When AlH2(N(CH3)2) adsorbed on Al/Ni-terminated NiAl(110) is calculated with detailed balance with unit sticking on optB88-vdW//rev-vdW-DF2 (remark: the same calculation in rev-vdW-DF2 missed its lab check on binding energies), the log10 of the desorption rate constant in s⁻¹ (200 °C) is -6.2, the log10 of the desorption rate constant in s⁻¹ (300 °C) is -2.0 and the log10 of the desorption rate constant in s⁻¹ (400 °C) is 0.9. We ran detailed balance with unit sticking on r2SCAN+rVV10//rev-vdW-DF2 on CH3N(CH3)CH2CH2NCH2* on Si-terminated CoSi2(111) (remark: the same calculation in rev-vdW-DF2 missed its lab check on binding energies) and found that its log10 of the desorption rate constant in s⁻¹ (200 °C) is -3.8, its log10 of the desorption rate constant in s⁻¹ (300 °C) is 0.5 and its log10 of the desorption rate constant in s⁻¹ (400 °C) is 3.4. When HBr on tetragonal WSi2(112) with Si termination is calculated with detailed balance with unit sticking on optB88-vdW//rev-vdW-DF2 (remark: the same calculation in rev-vdW-DF2 missed its lab check on binding energies), the log10 of the desorption rate constant in s⁻¹ (200 °C) is 11.1, the log10 of the desorption rate constant in s⁻¹ (300 °C) is 11.6 and the log10 of the desorption rate constant in s⁻¹ (400 °C) is 11.9. We ran detailed balance with unit sticking on optB88-vdW//rev-vdW-DF2 on SiI3N(C(CH3)(NCH3))(CH3) adsorbed on Si-terminated IrSi(011) (axes b < a < c) (remark: the same calculation in rev-vdW-DF2 missed its lab check on binding energies; a lower, chelated state may have been missed) and found that its log10 of the desorption rate constant in s⁻¹ (200 °C) is 3.9, its log10 of the desorption rate constant in s⁻¹ (300 °C) is 6.8 and its log10 of the desorption rate constant in s⁻¹ (400 °C) is 8.8. When AlCl adsorbed on the Mo (110) facet is calculated with detailed balance with unit sticking on rev-vdW-DF2 (remark: this method missed its lab check on binding energies; some starts fell apart, so it may be short-lived), the log10 of the desorption rate constant in s⁻¹ (200 °C) is -12.5, the log10 of the desorption rate constant in s⁻¹ (300 °C) is -7.7 and the log10 of the desorption rate constant in s⁻¹ (400 °C) is -4.3. When the Al(CH3CH(CH2)CH3)2Br surface species on the Al-terminated (110) facet of Al3Ta is calculated with detailed balance with unit sticking on r2SCAN+rVV10//rev-vdW-DF2 (remark: the same calculation in rev-vdW-DF2 missed its lab check on binding energies; some starts fell apart, so it may be short-lived), the log10 of the desorption rate constant in s⁻¹ (200 °C) is -0.3, the log10 of the desorption rate constant in s⁻¹ (300 °C) is 3.0 and the log10 of the desorption rate constant in s⁻¹ (400 °C) is 5.4. When CH3NCH2 adsorbed on Si-terminated NbSi2(10-12) is calculated with detailed balance with unit sticking on optB88-vdW//rev-vdW-DF2 (remark: the same calculation in rev-vdW-DF2 missed its lab check on binding energies), the log10 of the desorption rate constant in s⁻¹ (200 °C) is -0.5, the log10 of the desorption rate constant in s⁻¹ (300 °C) is 2.7 and the log10 of the desorption rate constant in s⁻¹ (400 °C) is 5.0. When ZnF2 adsorbed on the Ir (111) facet is calculated with detailed balance with unit sticking on r2SCAN+rVV10//rev-vdW-DF2 (remark: the same calculation in rev-vdW-DF2 missed its lab check on binding energies), the log10 of the desorption rate constant in s⁻¹ (200 °C) is -3.3, the log10 of the desorption rate constant in s⁻¹ (300 °C) is -0.2 and the log10 of the desorption rate constant in s⁻¹ (400 °C) is 1.9. We ran detailed balance with unit sticking on optB88-vdW//rev-vdW-DF2 on SiCl2F2 on Si-terminated RhSi(011) in the MnP structure, indexed with b < a < c (remark: the same calculation in rev-vdW-DF2 missed its lab check on binding energies) and found that its log10 of the desorption rate constant in s⁻¹ (200 °C) is 11.5, its log10 of the desorption rate constant in s⁻¹ (300 °C) is 12.2 and its log10 of the desorption rate constant in s⁻¹ (400 °C) is 12.6. When CH3CH(CH3)CH2CH(CH3)CH3 adsorbed on the Ru (10-11) facet is calculated with detailed balance with unit sticking on r2SCAN+rVV10//rev-vdW-DF2 (remark: the same calculation in rev-vdW-DF2 missed its lab check on binding energies), the log10 of the desorption rate constant in s⁻¹ (200 °C) is 5.6, the log10 of the desorption rate constant in s⁻¹ (300 °C) is 7.5 and the log10 of the desorption rate constant in s⁻¹ (400 °C) is 8.9. We ran detailed balance with unit sticking on RPBE//rev-vdW-DF2 on CH3NH2 adsorbed on W(110) (remark: the same calculation in rev-vdW-DF2 missed its lab check on binding energies) and found that its log10 of the desorption rate constant in s⁻¹ (200 °C) is 9.4, its log10 of the desorption rate constant in s⁻¹ (300 °C) is 10.6 and its log10 of the desorption rate constant in s⁻¹ (400 °C) is 11.4. We ran detailed balance with unit sticking on optB88-vdW//rev-vdW-DF2 on H2 adsorbed on the Rh (111) facet (remark: the same calculation in rev-vdW-DF2 missed its lab check on binding energies) and found that its log10 of the desorption rate constant in s⁻¹ (200 °C) is 10.3, its log10 of the desorption rate constant in s⁻¹ (300 °C) is 10.9 and its log10 of the desorption rate constant in s⁻¹ (400 °C) is 11.3.